{"compound": "CsCr5Se8", "space_group": "C2/m", "system": "neutral missing chromium atom (VCr) (site 3 of 3), 28-atom cell, chemical potentials of the pure elements", "method": "r2SCAN", "defect formation enthalpy ΔH_f [eV]": 3.42}